compound; space group; system; functional; remark; mass-weighted displacement ΔQ between the charge states (0/-1) [amu^½ Å]; largest displacement of an atom between the charge states (0/-1) [Å]
4H-SiC; P6₃mc, hexagonal; magnesium replacing silicon next to magnesium replacing silicon, hexagonal and quasi-cubic Si sites, net spin 2 μB at charge 0 and 3 μB at charge -1, metastable configuration at charge 0; HSE06 hybrid DFT; "may be a broken-symmetry spin state; the spin is unsure"; 0.73; 0.08